{"compound": "tetragonal IrNb8", "space_group": "I4/mmm, No. 139", "method": "vdW-DF2", "mean density of states in a window of roughly ±0.2 eV centred on E_F [states/eV per atom]": 0.791}
{"compound": "tetragonal ZnPt2Y", "space_group": "P4/mmm, No. 123", "system": "neutral missing Zn atom, 32-atom supercell, referenced to the pure elements", "method": "r²SCAN", "remark": "doubtful: it includes the strain energy of another functional's geometry", "formation energy E_f [eV]": 0.76}
{"compound": "Ti6Ni2N", "space_group": "C2/m", "system": "(100) surface, 10.1 Å film", "method": "HSE06", "electron work function [eV]": 4.71}
{"compound": "Ag2HgSnS2Se2", "space_group": "C2", "system": "Te substituting for Se, 1 in 8", "method": "PBEsol", "substitutional energy [eV]": 0.29}